indium aluminum antimonide InAl5Sb6 [P3m1, #156], Pb on the In site, site fraction 1/4
functional: HSE06
calculated highest occupied to lowest unoccupied eigenvalue gap: 0.000 eV